Computed values

monoclinic KLiRhF5 (C2/c) by hybrid DFT (HSE06) => theoretical min. direct gap 3.56 eV, theoretical band-gap energy (incl. SOC) 3.51 eV
monoclinic C3H6AuIN2S (P21/c) by hybrid DFT (HSE06) => theoretical min. direct gap 3.62 eV, theoretical band-gap energy (incl. SOC) 3.39 eV, theoretical smallest direct gap including spin–orbit coupling (SOC) 3.42 eV
monoclinic Cs3K2TcO6 (C2/m) by hybrid DFT (HSE06) => theoretical min. direct gap 2.80 eV, theoretical band-gap energy (incl. SOC) 2.78 eV
Rb2V3F8 (C2/m) by r2SCAN+U => theoretical min. direct gap 2.06 eV